Computed values

Within HSE06, GaAl2P3 [P3m1] (at a pressure of 1.5 GPa) is found to have a computed band gap Eg of 2.23 eV. Ba2SiS4 [P21/m] was studied in AM05, where its electron effective mass equals 1.06 m₀. Within r2SCAN, Mg5ZnO6 [P-3m1] ((0001)-plane biaxial strain: +2.25%, cell clamped out of plane) is found to have a strain-induced change in total energy of 11.85 meV atom⁻¹ and an average of the two in-plane principal stresses (tension taken as positive) of 8.995 GPa. Within PET-OMAD-S (machine-learned potential), Hf2VMo2 [R-3m] (+3.6% uniaxial strain along [11-20], other dimensions held) (remark: without LO-TO splitting) is found to have a highest Γ-point phonon frequency of 214 cm^-1.